First-principles data

Si-O bond-breaking step in wet etching of Ga silicate by aqueous HF (cluster model Si(OH)3-OGa(OH)2(H2O)), extra explicit waters: 3, etchant: 1 M, mechanism: associative, path: alternative to the lowest found; LC-ωPBE-D3(BJ)/SMD//B3LYP-D4 (remark: this method missed its lab check; the metal has fewer neighbors than in many solids, so may react far more easily than its film; the metal may hold too few waters; forms with a further bridge, which can be much lower, were left out); Gibbs energy of activation at 25 °C taken as the largest increase from the reactants or any preceding minimum: 58.0 kJ/mol